First-principles data

Crystal & Space group & Case & Theory & Remark & Result \\
\hline
bare InP (110) substrate & - & O atom (bonded to H and O) of intact adsorbed H2O2, 0.68 nm⁻² coverage & r²SCAN on r²SCAN+rVV10 geometries & at best metastable, as a reacted form is lower & net Bader charge of the oxygen atom in the ground state -0.58 e \\
m-HfO$_{2}$ & - & La–F complex (La$_{\mathrm{Hf}}$–F$_{\mathrm{i}}$), net charge -2 e & r2SCAN meta-GGA & - & net Bader charge of one oxygen atom located 3.0 Å from the centre of the defect -1.36 e; net Bader charge of one oxygen atom located 3.1 Å from the centre of the defect -1.35 e; net Bader charge of one hafnium atom located 3.2 Å from the centre of the defect 2.66 e; net Bader charge of one oxygen atom located 3.3 Å from the centre of the defect -1.33 e; net Bader charge of one oxygen atom located 3.4 Å from the centre of the defect -1.33 e; average Bader charge of 2 O atoms 3.6 Å from the defect center -1.35 e \\
monoclinic ZrO$_{2}$ & P2$_{1}$/c & Hf–N complex (Hf$_{\mathrm{Zr}}$–N$_{\mathrm{O}}$), -1 charge state, on the oxygen site with 4 zirconium neighbors between 2.15 and 2.27 Å & r2SCAN meta-GGA & - & average Bader charge of 2 O atoms 2.2 Å from the defect center -1.36 e; net Bader charge of one oxygen atom located 2.3 Å from the centre of the defect -1.30 e; net Bader charge of one oxygen atom located 2.4 Å from the centre of the defect -1.30 e; average Bader charge of 2 Zr atoms 2.6 Å from the defect center 2.60 e; Bader charge on a single O atom at 3.0 Å from the defect centre, the lower of 2 distinct values there -1.36 e; Bader charge of one O atom 3.0 Å from the defect center (higher value of the 2 types at that distance) -1.30 e \\
β-Ga$_{2}$O$_{3}$ & C2/m & Sn–H complex (Sn$_{\mathrm{Ga}}$–H$_{\mathrm{i}}$), charge 0, on the Ga site with 6 O at 1.94 to 2.07 Å, atom: O with 2 Ga at 1.86 Å and 1 Sn at 2.03 Å, 2.0 Å from the defect & r2SCAN meta-GGA & - & net Bader charge on O in the ground state -1.30 e; change in O Bader charge relative to the perfect crystal 0.00 e \\
bare Pd(111) & - & O atom (bonded to H and C) of intact adsorbed acetic acid, coverage 0.95 per nm² & r²SCAN on r²SCAN+rVV10 geometries & - & net Bader charge of the oxygen atom in the ground state -1.23 e; atoms-in-molecules (AIM) charge on O with the core vacancy present and its charge counted -0.79 e; ΔN$_{Bader}$ of the adsorbate (core-hole state minus ground state, overestimates charge transfer) 0.50 \\
A-type La$_{2}$O$_{3}$ & - & Al–H complex (Al$_{\mathrm{La}}$–H$_{\mathrm{i}}$), net charge -1 e & r2SCAN meta-GGA & - & average Bader charge of 2 O atoms 3.4 Å from the defect center -1.53 e; net Bader charge of one oxygen atom located 3.6 Å from the centre of the defect -1.41 e; net Bader charge of one oxygen atom located 3.7 Å from the centre of the defect -1.41 e; net Bader charge of one oxygen atom located 4.0 Å from the centre of the defect -1.36 e; average Bader charge of 2 O atoms 4.1 Å from the defect center -1.36 e; net Bader charge of one lanthanum atom located 4.4 Å from the centre of the defect 2.08 e \\
TiN(111)/o-Hf$_{0.5}$Zr$_{0.5}$O$_{2}$/TiN(111) capacitor with 5.6 excess O atoms/nm² & - & O atom (bonded to 2 Hf at 2.08 to 2.14 Å and 2 Zr at 2.27 to 2.38 Å; 2.9 Å from the defect's centre; 3.7 Å into the orthorhombic Hf0.5Zr0.5O2 from the electrode's outer plane that the polarization points towards) at interstitial O (1.2 Å outside the electrode's outer plane that the polarization points towards) in a stack & r2SCAN meta-GGA & one small model of the interface; the oxide has a head-to-head domain wall; includes a wider rearrangement of the stack; atoms move off their sites & ground-state net Bader charge on the oxygen atom -1.35 e \\
hydroxylated anatase TiO$_{2}$(001) slab with 4.7 terminally bound OH per nm² of surface & - & surface O atom (bonded to Ti, and to Si of the adsorbate; 0.4 Å above the adsorbate-free surface's top heavy atom) beside reacted SiH2I2 (split into H2ISi (on O) and I (on Ti)), 0.78 nm⁻² coverage & r²SCAN on r²SCAN+rVV10 geometries & the real surface's full reconstruction is left out; other products may be lower & net Bader charge of the oxygen atom in the ground state -1.44 e; atoms-in-molecules (AIM) charge on O with the core vacancy present and its charge counted -0.86 e \\
corundum (Al$_{2}$O$_{3}$) & - & Cl–Y complex (Cl$_{\mathrm{O}}$–Y$_{\mathrm{Al}}$), net charge +1 e & r2SCAN meta-GGA & - & net Bader charge of one oxygen atom located 2.1 Å from the centre of the defect -1.59 e; average Bader charge of 2 O atoms 2.2 Å from the defect center -1.60 e; net Bader charge of one oxygen atom located 2.3 Å from the centre of the defect -1.63 e; average Bader charge of 2 Al atoms 2.5 Å from the defect center 2.50 e; net Bader charge of one oxygen atom located 2.7 Å from the centre of the defect -1.67 e; net Bader charge of one oxygen atom located 3.1 Å from the centre of the defect -1.58 e \\
α-cristobalite SiO2(101) with 4.9 single silanols per nm² & - & surface O atom (bonded to Si, and to W of the adsorbate; 0.1 Å below the adsorbate-free surface's top heavy atom; one of 2 alike) beside the adsorbed product of the step O-H* + O-WF5* → (O)2WF4* + HF (earlier: WF6 binds at O-H and loses F as HF), coverage 0.61 per nm² & r²SCAN on r²SCAN+rVV10 geometries & the product may have lower forms & net Bader charge of the oxygen atom in the ground state -1.29 e; atoms-in-molecules (AIM) charge on O with the core vacancy present and its charge counted -0.79 e; initial-state O 1s CLS range over like atoms (max − min) 0.05 eV \\
clean β-Si$_{3}$N$_{4}$(0001) slab & - & O atom (bonded to C and Si, and to Si of the surface; O-C 1.45 Å, O-Si 1.99 Å, O-surface Si 1.65 Å) of intact adsorbed Si(OEt)4, 0.67 nm⁻² coverage & r²SCAN on r²SCAN+rVV10 geometries & the surface is metastable, as it has a lower form; partly dissociated, with a bond stretched by over 18% & net Bader charge of the oxygen atom in the ground state -1.45 e; atoms-in-molecules (AIM) charge on O with the core vacancy present and its charge counted -0.85 e; ΔN$_{Bader}$ of the adsorbate (core-hole state minus ground state, overestimates charge transfer) 0.18 \\
diamond(111), with one H on each top C atom & - & O atom (in ClMoO2; bonded to Mo; one of 2 alike) of the adsorbed product of the step C-H* + MoO2Cl2 → C-MoO2Cl* + HCl, coverage 1.14 per nm² & r²SCAN on r²SCAN+rVV10 geometries & the product may have lower forms & net Bader charge of the oxygen atom in the ground state -0.79 e \\
periclase (MgO) & - & Sc–H complex (Sc$_{\mathrm{Mg}}$–H$_{\mathrm{i}}$), net charge 0 e & r2SCAN meta-GGA & - & average Bader charge of 3 O atoms 1.9 Å from the defect center -1.59 e; average Bader charge of 3 Mg atoms 2.3 Å from the defect center 1.67 e; average Bader charge of 3 O atoms 2.8 Å from the defect center -1.62 e; net Bader charge of one oxygen atom located 2.9 Å from the centre of the defect -1.64 e; average Bader charge of 4 Mg atoms 3.2 Å from the defect center 1.66 e; net Bader charge of one magnesium atom located 4.3 Å from the centre of the defect 1.67 e \\
Ir(111), with a quarter layer of O in fcc hollows (2×2) & - & O atom (bonded to C, and to Ir of the surface) of intact adsorbed Co(CO)3(NO), coverage 0.98 per nm² & r²SCAN on r²SCAN+rVV10 geometries & partly dissociated, with a bond stretched by over 18%; at best metastable, as a reacted form is lower & net Bader charge of the oxygen atom in the ground state -1.09 e; atoms-in-molecules (AIM) charge on O with the core vacancy present and its charge counted -0.73 e; ΔN$_{Bader}$ of the adsorbate (core-hole state minus ground state, overestimates charge transfer) 0.86 \\
bare (110) surface of rutile SnO$_{2}$ & - & surface O atom (bonded to 2 Sn, and to Mo of the adsorbate; 0.2 Å above the adsorbate-free surface's top heavy atom) beside reacted MoF6 (split into F5Mo (on O and Sn) and F (on Sn)), 0.78 nm⁻² coverage & r²SCAN on r²SCAN+rVV10 geometries & other products may be lower & net Bader charge of the oxygen atom in the ground state -1.05 e \\
amorphous Ta2O5 with 4.7 OH per nm² & - & O atom (in C4H14N2OZr; bonded to H and Zr; accepting an H bond from O, donating an H bond to O) of the adsorbed product of the step O-Zr(NMe2)3* + H2O → O-Zr(NMe2)2(OH)* + HNMe2 (earlier: Zr(NMe2)4 binds at O-H and loses NMe2 as HNMe2), coverage 0.79 per nm² & r²SCAN on r²SCAN+rVV10 geometries & one small patch, and a learned potential made the glass; the surface is metastable, as it has a lower form; one NMe2 had taken a further hydrogen beforehand, which the equation doesn't show; the product may have lower forms & net Bader charge of the oxygen atom in the ground state -1.27 e; atoms-in-molecules (AIM) charge on O with the core vacancy present and its charge counted -0.80 e; ΔN$_{Bader}$ of the adsorbate (core-hole state minus ground state, overestimates charge transfer) 0.20 \\
amorphous Si$_{2}$N$_{2}$O surface bearing 1.7 NH$_{2}$, 3.4 OH and 3.4 NH nm⁻² & - & O atom (in CO; bonded to C; accepting an H bond from N) of reacted CO (turned into CH2NO (with NH2 from the slab, on Si)), 0.85 nm⁻² coverage & r²SCAN on r²SCAN+rVV10 geometries & one small patch, and a learned potential made the glass; the surface is metastable, as it has a lower form; other products may be lower & net Bader charge of the oxygen atom in the ground state -1.20 e; atoms-in-molecules (AIM) charge on O with the core vacancy present and its charge counted -0.68 e; ΔN$_{Bader}$ of the adsorbate (core-hole state minus ground state, overestimates charge transfer) 0.43 \\
orthorhombic Hf0.5Zr0.5O2 between W(001) electrodes with 6.0 more O per nm² & - & added O atom (bonded to 2 Zr at 2.04 to 2.06 Å and 1 W at 2.07 Å; 1.9 Å into the orthorhombic Hf0.5Zr0.5O2 from the electrode's outer plane that the polarization points towards) at interstitial O (1.9 Å into the orthorhombic Hf0.5Zr0.5O2 from the electrode's outer plane that the polarization points towards) in a stack & r2SCAN meta-GGA & one small model of the interface; the stack has a lower, rebuilt form; includes a wider rearrangement of the stack & ground-state net Bader charge on the oxygen atom -1.28 e; core-hole-induced increase in on-site electron occupation for bands within about 1 eV of E$_{F}$ -0.02 \\
clean In$_{2}$O$_{3}$(111) (bixbyite, space group Ia-3) & - & surface O atom (bonded to 3 In, and to C of the adsorbate; 0.2 Å above the adsorbate-free surface's top heavy atom) beside intact adsorbed hexafluoroacetylacetone (enol), 0.56 nm⁻² coverage & r²SCAN on r²SCAN+rVV10 geometries & - & net Bader charge of the oxygen atom in the ground state -1.23 e; atoms-in-molecules (AIM) charge on O with the core vacancy present and its charge counted -0.75 e \\
Si(100)-(2×1), with one H on each dimer atom & - & O atom (in C4H10O2Sb; bonded to C and Sb; one of 2 alike) of the adsorbed product of the step Si-H* + Sb(OEt)3 → Si-Sb(OEt)2* + EtOH, coverage 0.85 per nm² & r²SCAN on r²SCAN+rVV10 geometries & the product may have lower forms; less sure, as electrons probably drifted into a level that the hole pulls down & atoms-in-molecules (AIM) charge on O with the core vacancy present and its charge counted -0.72 e; ΔN$_{Bader}$ of the adsorbate (core-hole state minus ground state, overestimates charge transfer) 0.31 \\
rhombohedral LaAlO$_{3}$ & R$\bar{3}$c & Si–vacancy complex (Si$_{\mathrm{Al}}$–V$_{\mathrm{Al}}$), charge -2, atom: O with 1 Si at 1.71 Å and 4 La at 2.46 to 2.72 Å, 1.7 Å from the defect & r2SCAN meta-GGA & - & net Bader charge on O in the ground state -1.48 e; change in O Bader charge relative to the perfect crystal 0.07 e \\
amorphous InGaZnO4 with 6.9 OH per nm² & - & surface O atom (bonded to In and Zn, and to B of the adsorbate; 0.5 Å below the adsorbate-free surface's top heavy atom) beside the adsorbed product of the step O-H* + O-BCl2* → (O)2BCl* + HCl (earlier: BCl3 binds at O-H and loses Cl as HCl), coverage 0.86 per nm² & r²SCAN on r²SCAN+rVV10 geometries & one small patch, and a learned potential made the glass; the surface is metastable, as it has a lower form; the product may have lower forms & net Bader charge of the oxygen atom in the ground state -1.47 e; atoms-in-molecules (AIM) charge on O with the core vacancy present and its charge counted -0.88 e \\
bare Cu$_{2}$O (111) substrate & - & surface O atom (bonded to 3 Cu, and to Al of the adsorbate; 0.4 Å below the adsorbate-free surface's top heavy atom) beside reacted AlEt3 (split into C4H10Al (on Cu and O) and C2H5O (with O from the slab, with no bond to the surface)), 0.81 nm⁻² coverage & r²SCAN on r²SCAN+rVV10 geometries & another termination may be more stable; the surface is metastable, as it has a lower form; other products may be lower & net Bader charge of the oxygen atom in the ground state -1.31 e; atoms-in-molecules (AIM) charge on O with the core vacancy present and its charge counted -0.85 e \\
pristine tungsten (110) substrate & - & O atom (in CO; bonded to C, and to 2 W of the surface) of reacted COS (split into CO (on W) and S (on W)), 0.88 nm⁻² coverage & r²SCAN on r²SCAN+rVV10 geometries & other products may be lower & net Bader charge of the oxygen atom in the ground state -1.18 e; atoms-in-molecules (AIM) charge on O with the core vacancy present and its charge counted -0.78 e; ΔN$_{Bader}$ of the adsorbate (core-hole state minus ground state, overestimates charge transfer) 0.85 \\